Q: What does MS-PBEl give for a Ga2BAs3(100) slab in I-4m2, tetragonal (t_film = 3.8 Å)?
A: The electron affinity is 3.55 eV.